optB88-vdW//rev-vdW-DF2 gives CH$_{2}$CH on the Si-terminated C49-TiSi$_{2}$(021) surface (a < c < b) (remark: the same calculation in rev-vdW-DF2 missed its lab check) a formation energy (against CH4(g) and H2(g)) of 1.51 eV.